First-principles data

[LAK] LiCaCoH6(110) (F-43m), slab thickness = 9.4 Å: computed direct band gap = 2.771 eV